Calculations on ordered Mg0.5Zn0.5O in #8 (Cm order with 50% unlike pairs) with DFT (LDA) (remark: doubtful: it includes the strain energy of another functional's geometry) yield a total energy with respect to the Cm configuration with 56% unlike-atom pairs of 0.969 meV atom⁻¹.